| Compound | Symmetry | Case | Functional | Remark | Result |
|---|---|---|---|---|---|
| GaP (gallium phosphide) | - | Zn–vacancy complex (Zn$_{\mathrm{Ga}}$–v$_{\mathrm{P}}$), charge +1, spin 1/2, about C3v symmetry, nucleus: P with 4 Ga at 2.32 to 2.39 Å, 2.32 Å from the atom with the most spin, mean of 6 alike | DD-PBE0 on HSE06 geometries | this charge is never the stable one | integrated spin magnetization in the atom's Voronoi volume 0.014 electrons |
| Si (silicon) | - | Au–Ge complex (Au$_{\mathrm{Si}}$–Ge$_{\mathrm{Si}}$), charge +1, spin 1, about Cs symmetry, nucleus: Si with 4 Si at 2.35 to 2.36 Å, 5.94 Å from the atom with the most spin, mean of 4 alike | DD-PBE0 on HSE06 geometries | the ground state is unsure | integrated spin magnetization in the atom's Voronoi volume 0.032 electrons |
| GaAs (gallium arsenide) | - | Mn-for-Ga substitution (Mn$_{\mathrm{Ga}}$), charge -1, spin 5/2, about Td symmetry, nucleus: Ga with 4 As at 2.44 to 2.46 Å, 8.03 Å from the atom with the most spin, mean of 12 alike | DFT-HSE06 | - | integrated spin magnetization in the atom's Voronoi volume 0.002 electrons; site-projected net spin of p character (PAW sphere) 0.001 electrons |
| monoclinic zirconia | No. 14 | Ga–vacancy complex (Ga$_{\mathrm{Zr}}$–v$_{\mathrm{O}}$), charge -2, spin 1/2, on the O site with 3 Zr at a mean 2.09 Å, about C1 symmetry, nucleus: Zr with 6 O at 2.11 to 2.26 Å, with the most spin | r²SCAN on HSE06 geometries | - | integrated spin magnetization in the atom's Voronoi volume 0.391 electrons |